{"formula": "Pd4Co2Si3(010) surface", "sg": "Amm2", "case": "5.2 Å film", "xc": "PBEsol", "DOS within ~0.2 eV of E_F [states/eV per atom]": 0.708, "near-E_F spin polarization [%]": -55.36, "maximum spin magnetic moment on a single atom [Bohr magnetons]": 0.855}
{"formula": "D0a TaNi3(001) surface", "case": "13.5 Å film", "xc": "r2SCAN", "DOS within ~0.2 eV of E_F [states/eV per atom]": 0.566}
{"formula": "C2As2Te", "sg": "P-3m1", "case": "sheet, 1 layer", "xc": "r2SCAN+D3(BJ)", "DOS within ~0.2 eV of E_F [states/eV per atom]": 0.238}
{"formula": "TiTaSi2(010) surface", "sg": "P-6m2", "case": "5.8 Å film", "xc": "r2SCAN", "DOS within ~0.2 eV of E_F [states/eV per atom]": 0.698}
{"formula": "W", "sg": "Im-3m", "xc": "PBEsol", "DOS within ~0.2 eV of E_F [states/eV per atom]": 0.460, "average Fermi velocity [10⁵ m/s]": 8.228}
{"formula": "B27 TiSi(001) surface", "case": "19.9 Å film", "xc": "PBEsol", "DOS within ~0.2 eV of E_F [states/eV per atom]": 0.590}
{"formula": "WAl5(10-10) surface", "sg": "P6_322", "case": "12.8 Å film", "xc": "LDA", "DOS within ~0.2 eV of E_F [states/eV per atom]": 0.358}
{"formula": "Hf2TaS2Se4", "sg": "Cm", "case": "sheet, 2 layers", "xc": "LDA", "DOS within ~0.2 eV of E_F [states/eV per atom]": 0.315}
{"formula": "CoNiB", "sg": "Ima2", "xc": "PBE", "DOS within ~0.2 eV of E_F [states/eV per atom]": 1.025, "near-E_F spin polarization [%]": -38.70, "maximum spin magnetic moment on a single atom [Bohr magnetons]": 0.458}
{"formula": "hexagonal NiSe(10-10) surface", "sg": "P6_3/mmc", "case": "12.7 Å film", "xc": "LDA", "DOS within ~0.2 eV of E_F [states/eV per atom]": 0.730}
{"formula": "Ni3Sn2(001) surface", "sg": "Pnma", "case": "8.2 Å film", "xc": "r2SCAN", "DOS within ~0.2 eV of E_F [states/eV per atom]": 0.678}
{"formula": "HfTiGe2Si2(110) surface", "sg": "F222", "case": "8.7 Å film", "xc": "PBE", "DOS within ~0.2 eV of E_F [states/eV per atom]": 0.539}